DFT results

GGA-PBEsol gives Ta2Zr3Al (R32) a density of states within about 0.2 eV of the Fermi energy of 1.075 states/eV per atom.
GGA-PBE gives SnSi4C5 (No. 160) (biaxial ε∥ = +0.5%, (0001) plane) a cell parameter a of 3.209 Å, a c of 39.38 Å, a ρ_calc of 4.128 g/cc, a mean distance to the closest neighbouring atom of 1.914 Å, a shortest center-to-vertex distance in the Si coordination polyhedron of 1.853 Å and a longest Si–neighbour distance in the first coordination sphere of 1.954 Å.